Computed values

When MnFe2CoNi12 (R-3m, #166) is calculated with PET-OMat-S (machine-learned potential) (remark: without LO-TO splitting), the highest Γ-point phonon frequency is 295 cm-1.
We ran PET-OMat-S (machine-learned potential) on GaVCSn (P3m1, #156) (remark: without LO-TO splitting) and found that its highest Γ-point phonon frequency is 750 cm-1.
We ran PBE on cubic CsPbF3 (+1% biaxial strain in the (001) plane) (remark: doubtful; without LO-TO splitting) and found that its highest Γ-point phonon frequency is 136 cm-1.
When ordered Ga0.75Al0.25As0.75Sb0.25 (Pmm2, #25) is calculated with PET-MAD-S 1.6 (machine-learned potential) (remark: without LO-TO splitting), the highest Γ-point phonon frequency is 369 cm-1.